When an H on metal at an O vacancy holding one H (charge -1; with two electrons trapped on metals) in amorphous phase of In-Ga-Zn-O with 4:1:1 cation stoichiometry is calculated with LAK on r2SCAN geometries (remark: such values missed their lab check, which had only other elements; a learned potential made the glass; most sites may ionize in a larger cell; some sites aren't minima in HSE06; some sites include a lasting rearrangement of the glass; most sites are probably less stable than at charge +1), the size of the quadrupole coupling C_Q of ²H (mean over the 4 sites where it's bonded to 3 In) is 0.042 MHz, the size of the quadrupole coupling C_Q of ²H (mean over the 3 sites where it's bonded to 1 In and 1 Ga) is 0.083 MHz and the size of the quadrupole coupling C_Q of ²H (mean over the 4 sites where it's bonded to 1 In and 1 Zn) is 0.068 MHz.
We ran r2SCAN meta-GGA on a hydroxyl's H at interstitial H (charge +1) in amorphous In-Zn mixed oxide with a molar In-to-Zn ratio of 5:1 (remark: such values missed their lab check, which had only other elements; a learned potential made the glass; some sites include a lasting rearrangement of the glass) and found that its size of the quadrupole coupling C_Q of ²H (mean over 28 sites) is 0.229 MHz, its size of the quadrupole coupling C_Q of ²H (lowest of 28 sites) is 0.139 MHz, its size of the quadrupole coupling C_Q of ²H (highest of 28 sites) is 0.308 MHz, its scatter (1σ) of the size of the quadrupole coupling C_Q of ²H (over 28 sites) is 0.047 MHz, its size of the quadrupole coupling C_Q of ²H (mean over the 6 sites where its O is bonded to 2 In and 1 Zn) is 0.239 MHz and its size of the quadrupole coupling C_Q of ²H (mean over the 17 sites where its O is bonded to 3 In) is 0.223 MHz.
We ran HSE06 on r2SCAN geometries on a hydroxyl's H at interstitial H (charge +1) in reduced-density amorphous InGaZnO4 (ρ = 4.75 g cm⁻³) (remark: such values missed their lab check, which had only other elements; a learned potential made the glass; some sites aren't minima in HSE06; some sites include a lasting rearrangement of the glass) and found that its size of the quadrupole coupling C_Q of ²H (mean over the 4 sites where its O is bonded to 1 In, 1 Ga and 1 Zn) is 0.264 MHz.